* amorphous indium zinc oxide with an atomic In:Zn ratio of 2:1, H atom (neighbours In at 1.78 Å (which has 4 O), In at 2.02 Å (5 O); nearest O at 2.70 and 2.85 Å) at an O vacancy holding one H (charge +1; as H on metal; the missing O was bonded to 3 In; nearest metals In at 2.0 Å, In at 2.3 Å, In at 3.4 Å, In at 3.6 Å and In at 3.8 Å): LAK on r2SCAN geometries (remark: such values missed their lab check, which had only other elements; a learned potential made the glass) quadrupole coupling C_Q of ²H 0.059 MHz, field-gradient asymmetry η 0.33
* amorphous In-Ga-Zn-O (In:Ga:Zn = 1:4:1), H atom (of a hydroxyl; nearest O at 0.983 and 1.88 Å; its O has Ga at 1.91 Å (which has 4 O), Ga at 1.93 Å (5 O)) at interstitial H (charge +1; as a hydroxyl; nearest metals Ga at 2.4 Å, Ga at 2.4 Å, Ga at 2.8 Å, Zn at 2.9 Å and Ga at 3.0 Å): LAK on r2SCAN geometries (remark: such values missed their lab check, which had only other elements; a learned potential made the glass) quadrupole coupling C_Q of ²H 0.238 MHz, field-gradient asymmetry η 0.09
* amorphous gallium zinc oxide with an atomic Ga:Zn ratio of 5:1, H atom (neighbours Ga at 1.58 Å (which has 3 O), Ga at 2.13 Å (4 O); nearest O at 2.35 and 2.74 Å) at an O vacancy holding one H (charge +1; as H on metal; the missing O was bonded to 3 Ga; nearest metals Ga at 1.9 Å, Ga at 2.0 Å, Ga at 2.1 Å, Ga at 3.0 Å and Ga at 3.5 Å): HSE06 on r2SCAN geometries (remark: such values missed their lab check, which had only other elements; a learned potential made the glass) quadrupole coupling C_Q of ²H 0.083 MHz, field-gradient asymmetry η 0.17